Computed values

When a surface N atom (bonded to 2 H and Si, and to Ga of the adsorbate; donating 2 H bonds to N; 0.1 Å below the adsorbate-free surface's top heavy atom) beside intact adsorbed GaCl3 on β-Si3N4(0001) with 6.0 NH2 and 6.0 NH per nm² (coverage 0.67 per nm²) is calculated with PBEsol ΔSCF on r²SCAN+rVV10 geometries (remark: its lab check passed, but had no case like this), the N 1s XPS peak position on a binding-energy scale zeroed at the adsorbate-free surface's vacuum level and calibrated with one measured line is 403.01 eV and the nitrogen 1s core-electron binding energy shift (ΔCEBE) from the same level in the substrate is 2.46 eV.
We ran PBEsol ΔSCF on r²SCAN+rVV10 geometries on an N atom (in C16H41HfN4; bonded to 2 C and Hf; N-C 1.45 to 1.46 Å, N-Hf 2.08 Å; one of 2 alike) of reacted Hf(NEt2)4 (turned into C16H41HfN4 (with H from the slab, on O)) on a-SiO2 (4.1 OH/nm²) (surface coverage 0.34 nm⁻²) (remark: its lab check passed, but had no case like this; one small patch, and a learned potential made the glass; the surface is metastable, as it has a lower form; other products may be lower) and found that its N 1s XPS peak position on a binding-energy scale zeroed at the adsorbate-free surface's vacuum level and calibrated with one measured line is 402.57 eV.
We ran PBEsol ΔSCF on r²SCAN+rVV10 geometries on an N atom (in C6H18N3Si; bonded to 2 C and Si) of reacted SiH(NMe2)3 (split into C6H18N3Si (on Rh) and H (on Rh)) on bare Rh(111) surface (surface coverage 1.01 nm⁻²) (remark: its lab check passed, but had no case like this; other products may be lower; the hole is probably overscreened in this small cell) and found that its N 1s binding energy (referenced to the Fermi level, calibrated to one measured line) is 398.45 eV.
When an N atom (bonded to 2 C and Si, and to Ru of the surface; one of 2 alike) of intact adsorbed SiMe2(NMe2)2 on bare RuAl(110) (coverage 1.00 per nm²) is calculated with RPBE ΔSCF on r²SCAN+rVV10 geometries (remark: its lab check passed, but had no case like this; the hole is probably overscreened in this small cell), the N 1s binding energy (referenced to the Fermi level, calibrated to one measured line) is 399.65 eV.
When a surface N atom (bonded to 5 Ti, and to Si of the adsorbate; 0.2 Å above the adsorbate-free surface's top heavy atom) beside intact adsorbed SiHCl3 on pristine TiN (100) facet (surface coverage 0.86 nm⁻²) is calculated with r²SCAN ΔSCF on r²SCAN+rVV10 geometries (remark: its lab check passed, but had no case like this; at best metastable, as a reacted form is lower), the N 1s binding energy (referenced to the Fermi level, calibrated to one measured line) is 397.66 eV, the nitrogen 1s core-electron binding energy shift (ΔCEBE) from the same level in the substrate is 0.45 eV, the initial-state component of the N 1s binding energy shift with respect to the substrate line is 0.09 eV and the final-state (screening) contribution to the N 1s binding energy shift from the substrate line is 0.36 eV.
When an N atom (bonded to 2 H and N, and to Ir of the surface) of intact adsorbed N2H4 on Ir(111), with a quarter layer of O in fcc hollows (2×2) (coverage 0.98 per nm²) is calculated with PBEsol ΔSCF on r²SCAN+rVV10 geometries, the N 1s binding energy (referenced to the Fermi level, calibrated to one measured line) is 400.64 eV.
We ran PBEsol ΔSCF on r²SCAN+rVV10 geometries on an N atom (bonded to 2 C) of intact adsorbed 1,2,4-triazole on a-Al2O3 (7.2 OH/nm²) (surface coverage 0.90 nm⁻²) (remark: one small patch, and a learned potential made the glass; the surface is metastable, as it has a lower form) and found that its N 1s XPS peak position on a binding-energy scale zeroed at the adsorbate-free surface's vacuum level and calibrated with one measured line is 404.87 eV.
We ran r²SCAN ΔSCF on r²SCAN+rVV10 geometries on an N atom (bonded to 2 H and N) of gaseous tert-butylhydrazine (tBuNHNH2) (molecule in vacuo) and found that its N 1s ionization potential (IP, relative to vacuum, aligned to one experimental line) is 405.42 eV, its shift in N 1s core ionisation energy relative to nitrogen attached to 3 H in NH3 gas is -0.10 eV, its N 1s initial-state shift vs. N bound to 3 H in NH3(g) is 0.74 eV and its final-state component ΔE_final of the N 1s shift from N bonded to 3 H in NH3 gas is -0.84 eV.
We ran HSE06 ΔSCF on r²SCAN+rVV10 geometries on an N atom (bonded to 2 C and Sn; accepting an H bond from O) of intact adsorbed Sn(NMe2)4 on a-InGaZnO4 (6.9 OH/nm²) (surface coverage 0.86 nm⁻²) (remark: its lab check passed, but had no case like this; one small patch, and a learned potential made the glass; the surface is metastable, as it has a lower form; at best metastable, as a reacted form is lower) and found that its N 1s XPS peak position on a binding-energy scale zeroed at the adsorbate-free surface's vacuum level and calibrated with one measured line is 403.62 eV.
We ran RPBE ΔSCF on r²SCAN+rVV10 geometries on an N atom (in C2H6N; bonded to 2 C, and to Ru of the surface) of reacted Sn(NMe2)4 (split into C6H18N3Sn (on Ru) and C2H6N (on Ru)) on Ru(0001)-p(2×2)-O (θ = 1/4, hcp sites) (surface coverage 0.99 nm⁻²) (remark: its lab check passed, but had no case like this; other products may be lower) and found that its N 1s binding energy (referenced to the Fermi level, calibrated to one measured line) is 397.37 eV.
When an N atom (bonded to H and 2 C, and to Si of the surface) of intact adsorbed HNEt2 on bare NiSi(010), in the setting Pnma, whose b is the shortest axis (coverage 0.89 per nm²) is calculated with r²SCAN ΔSCF on r²SCAN+rVV10 geometries (remark: its lab check passed, but had no case like this; the thin slab distorts; the surface is metastable, as it has a lower form), the N 1s binding energy (referenced to the Fermi level, calibrated to one measured line) is 400.70 eV.
We ran RPBE ΔSCF on r²SCAN+rVV10 geometries on bare tetragonal W2N(001), of the β-Mo2N type (remark: its lab check passed, but had no case like this; the surface is metastable, as it has a lower form) and found that its bulk N 1s core-level BE (interior component, zero at the Fermi level, one-line calibration to experiment) is 398.59 eV.
When a surface N atom (bonded to 3 Al, and to C of the adsorbate; level with the adsorbate-free surface's top heavy atom) beside intact adsorbed C2H4 on pristine AlN (10-10) facet (surface coverage 1.08 nm⁻²) is calculated with r²SCAN ΔSCF on r²SCAN+rVV10 geometries (remark: its lab check passed, but had no case like this), the N 1s XPS peak position on a binding-energy scale zeroed at the adsorbate-free surface's vacuum level and calibrated with one measured line is 401.55 eV, the nitrogen 1s core-electron binding energy shift (ΔCEBE) from the same level in the substrate is 0.44 eV, the initial-state component of the N 1s binding energy shift with respect to the substrate line is 0.03 eV and the final-state (screening) contribution to the N 1s binding energy shift from the substrate line is 0.41 eV.
We ran HSE06 ΔSCF on r²SCAN+rVV10 geometries on an N atom (in C11H24HfN3; bonded to 2 C and Hf; N-C 1.43 to 1.44 Å, N-Hf 2.10 Å) of reacted HfCp(NMe2)3 (turned into C11H24HfN3 (with H from the slab, on O)) on surface-hydroxylated m-ZrO2(-111) (4.5 OH_br/nm²) (surface coverage 0.75 nm⁻²) (remark: its lab check passed, but had no case like this; other products may be lower) and found that its N 1s XPS peak position on a binding-energy scale zeroed at the adsorbate-free surface's vacuum level and calibrated with one measured line is 402.04 eV.
When an N atom (in FN; bonded to F, and to 2 Si of the surface) of reacted NF3 (split into FN (on Si) and 2 × F (on Si)) on Si(100)-(2×1), with one H on each dimer atom (coverage 0.85 per nm²) is calculated with r²SCAN ΔSCF on r²SCAN+rVV10 geometries (remark: other products may be lower; less sure, as electrons probably drifted into a level that the hole pulls down), the N 1s XPS peak position on a binding-energy scale zeroed at the adsorbate-free surface's vacuum level and calibrated with one measured line is 403.74 eV.
We ran r²SCAN ΔSCF on r²SCAN+rVV10 geometries on an N atom (bonded to 2 C and Si, and to Al of the surface) of intact adsorbed SiH3(NEt2) on pristine NiAl (110) facet (surface coverage 1.08 nm⁻²) (remark: its lab check passed, but had no case like this) and found that its N 1s binding energy (referenced to the Fermi level, calibrated to one measured line) is 399.05 eV.
When the mean line of the regular N atoms inside the GaN in a stack of SiO2 on GaN(1-100) is calculated with HSE06 ΔSCF (remark: one small model of the interface), the energy separation between the N 1s core level and the GaN VBM, after calibration to one experimental XPS peak is 395.31 eV.
We ran LAK ΔSCF on r²SCAN geometries on an N atom (bonded to 6 Ti at 2.08 to 2.16 Å; 3.0 Å from the defect's centre; 2.2 Å into the electrode from the electrode's outer plane) at an N vacancy (4.3 Å into the electrode from the electrode's outer plane) in a stack of TiN(001)/a-HfO2/TiN(001) stack with 5.2 extra O atoms per nm² (remark: atoms' shifts narrowly missed their lab check; one small model of the interface; the stack has a lower, rebuilt form; includes a wider rearrangement of the stack) and found that its N 1s binding energy relative to the Fermi level, calibrated to one measured line is 397.15 eV and its N 1s core-level shift relative to the mean binding energy inside the defect-free electrode is -0.09 eV.
We ran PBEsol ΔSCF on r²SCAN+rVV10 geometries on an N atom (bonded to 2 C and Hf, and to Mg of the surface; N-C 1.46 Å, N-Hf 2.15 Å, N-surface Mg 2.29 Å; one of 2 alike) of intact adsorbed Hf(NMe2)4 on pristine MgO (100) facet (surface coverage 0.71 nm⁻²) (remark: its lab check passed, but had no case like this) and found that its N 1s XPS peak position on a binding-energy scale zeroed at the adsorbate-free surface's vacuum level and calibrated with one measured line is 402.52 eV.
When an N atom (bonded to 5 Ti at 2.04 to 2.16 Å; 4.0 Å from the defect's centre; in the electrode's outer plane) at Y on Al's site (3.6 Å into the amorphous Al2O3 from the electrode's outer plane) in a stack of amorphous Al2O3 between TiN(001) electrodes with 5.2 more O per nm² is calculated with LAK ΔSCF on r²SCAN geometries (remark: atoms' shifts narrowly missed their lab check; one small model of the interface; the stack has a lower, rebuilt form; includes a wider rearrangement of the stack; atoms move off their sites), the N 1s binding energy relative to the Fermi level, calibrated to one measured line is 396.22 eV and the N 1s core-level shift relative to the mean binding energy inside the defect-free electrode is -1.02 eV.
We ran RPBE ΔSCF on r²SCAN+rVV10 geometries on an N atom (bonded to O and Co) of gaseous tricarbonyl(nitrosyl)cobalt (Co(CO)3(NO)) (molecule in vacuo) and found that its N 1s ionization potential (IP, relative to vacuum, aligned to one experimental line) is 408.24 eV and its shift in N 1s core ionisation energy relative to nitrogen attached to 3 H in NH3 gas is 2.72 eV.
When an N atom (bonded to 2 C and Hf, and to Hf of the surface) of intact adsorbed Hf(NMe2)4 on a-HfO2 (6.7 OH/nm²) (surface coverage 0.84 nm⁻²) is calculated with PBEsol ΔSCF on r²SCAN+rVV10 geometries (remark: its lab check passed, but had no case like this; one small patch, and a learned potential made the glass; at best metastable, as a reacted form is lower; a bond of the surface opens), the N 1s XPS peak position on a binding-energy scale zeroed at the adsorbate-free surface's vacuum level and calibrated with one measured line is 402.98 eV.
We ran PBEsol ΔSCF on r²SCAN+rVV10 geometries on an N atom (bonded to 2 H and C, and to Mo of the surface) of intact adsorbed aniline on Mo(110)-(2×1)-O (θ = 1/2, 3-fold hollow sites) (surface coverage 0.89 nm⁻²) (remark: its lab check passed, but had no case like this) and found that its N 1s binding energy (referenced to the Fermi level, calibrated to one measured line) is 400.18 eV.
When an N atom (bonded to 3 Si at 1.73 to 1.88 Å; 1.9 Å from the defect's centre; 0.9 Å into the 4H-SiC from the interface) at a Si dangling bond (backed by two C and one N) (charge -1; 0.4 Å into the 4H-SiC from the interface) in a stack of SiO2 (nitrided) on SiC (4H polytype, (11-20) plane) is calculated with r²SCAN ΔSCF on HSE06 geometries (remark: atoms' shifts narrowly missed their lab check; one small model of the interface), the N 1s binding energy relative to the 4H-SiC valence band maximum, calibrated to one measured line is 395.23 eV.
When an N atom (bonded to 1 H at 1.01 Å and 2 Ge at 1.79 to 1.80 Å; 2.4 Å into the amorphous GeO2 from the interface) in a stack of nitrided GeO2 on Ge(001) is calculated with PBEsol ΔSCF on HSE06 geometries (remark: atoms' shifts narrowly missed their lab check; one small model of the interface), the N 1s core-level binding energy referenced to the Ge VBM, calibrated against one measured line is 398.24 eV.
When an N atom (in C2H6N; bonded to 2 C, and to Ti of the surface) of reacted Ta(NMe2)5 (split into C8H24N4Ta (on Si and Ti) and C2H6N (on Ti)) on clean C54 TiSi2(001) surface (surface coverage 0.64 nm⁻²) is calculated with r²SCAN ΔSCF on r²SCAN+rVV10 geometries (remark: its lab check passed, but had no case like this; the thin slab distorts; the surface is metastable, as it has a lower form; other products may be lower), the N 1s binding energy (referenced to the Fermi level, calibrated to one measured line) is 397.64 eV.
We ran RPBE ΔSCF on r²SCAN+rVV10 geometries on an N atom (bonded to 3 Si, and to W of the surface) of intact adsorbed trisilylamine on bare W(110) surface (surface coverage 0.88 nm⁻²) (remark: its lab check passed, but had no case like this; partly dissociated, with a bond stretched by over 18%; at best metastable, as a reacted form is lower) and found that its N 1s binding energy (referenced to the Fermi level, calibrated to one measured line) is 397.43 eV.
When an N atom (bonded to N and O, and to Ta of the surface) of intact adsorbed N2O on clean, distorted cubic TaN(100) surface (surface coverage 0.65 nm⁻²) is calculated with RPBE ΔSCF on r²SCAN+rVV10 geometries (remark: its lab check passed, but had no case like this; the thin slab distorts; the surface is metastable, as it has a lower form; the slab is probably too thin, so it may be 0.4 eV off; at best metastable, as a reacted form is lower), the N 1s binding energy (referenced to the Fermi level, calibrated to one measured line) is 399.46 eV and the nitrogen 1s core-electron binding energy shift (ΔCEBE) from the same level in the substrate is 1.01 eV.
When an N atom (in N2, which has no bond to the surface; bonded to N; accepting an H bond from O; one of 2 alike) of reacted N2O (split into N2 (with no bond to the surface) and OH (with H from the slab, on Si)) on 4H-SiC(0001) with a full monolayer of hydrogen atop the surface silicon atoms (surface coverage 1.02 nm⁻²) is calculated with HSE06 ΔSCF on r²SCAN+rVV10 geometries (remark: other products may be lower; less sure, as electrons probably drifted into a level that the hole pulls down; a charge-transfer final state, so the main line may lie higher), the N 1s XPS peak position on a binding-energy scale zeroed at the adsorbate-free surface's vacuum level and calibrated with one measured line is 407.89 eV.
We ran HSE06 ΔSCF on r²SCAN+rVV10 geometries on a surface N atom (bonded to 4 Ga; 2.6 Å below the surface's top heavy atom; one of 5 alike) of GaN(0001) with a 3:4 ratio of adsorbed F to top-layer Ga (remark: its lab check passed, but had no case like this; the slab has an unscreened polarization field) and found that its N 1s ionization potential (IP, relative to vacuum, aligned to one experimental line) is 403.95 eV.